First-principles data

formula  theory  remark  n-type Schottky barrier height [eV]  p-type Schottky barrier height [eV]
L12 CuAu3 (100) deposited on cubic BaSnO3 (100)  r2SCAN+rVV10 with HSE06 band edges  this method failed a lab check: a barrier's change between two metals on one substrate  -0.05  2.64